transition-state theory on optB88-vdW//r²SCAN+rVV10 (no better than guessing on published processes) gives the initial uptake of bis(ethylcyclopentadienyl)ruthenium after the inhibitor (dimethylamino)trimethylsilane (100 Pa; a full layer wherever it stays) on TiN(111), with a full layer of O in the places of the next N, and H on one O in three versus methylated amorphous SiO2 (a model of SiOCH), with 2.8 Si-CH3 and 1.4 OH per nm² (precursor at 10 Pa) (remark: r2SCAN+rVV10 missed its lab check on sticking probabilities; first steps on ideal surfaces, not a film's selectivity; one patch of a glass that a learned potential made; the slab may have a lower form; this approach missed its lab check on selectivity; uptake on oxidised TiN is rough) an orders of magnitude in uptake-rate ratio, oxidized TiN over SiOCH, at 250 °C of 8.9 and an orders of magnitude in uptake-rate ratio, oxidized TiN over SiOCH, at 350 °C of 6.8.